DFT results

pyrite-type RuTe2, (201) face
functional: r2SCAN+rVV10
surface energy: 1.43 J/m²

Zr3ZnGa3 (C2/m), (10-1) face
functional: DFT-r2SCAN
surface energy: 1.83 J/m²

Sr(OH)I (Pnma), (201) surface
functional: DFT-r2SCAN
surface energy: 0.28 J/m²

RaTi2O5 (Pnma), (100) face
functional: DFT-r2SCAN
surface energy: 0.79 J/m²

Zr2GeAsTe2 (P-4m2), (001) surface
functional: r2SCAN+rVV10
surface energy: 0.21 J/m²

HgCd3Se4 (P-43m), (100) surface, another cut
functional: r2SCAN+rVV10
surface energy: 0.56 J/m²

ScWSi (P-62m), (11-21) face
functional: DFT-r2SCAN
surface energy: 1.98 J/m²

ordered Hg0.25Zn0.75Se (Pmn2_1), (120) face
functional: DFT-r2SCAN
surface energy: 0.29 J/m²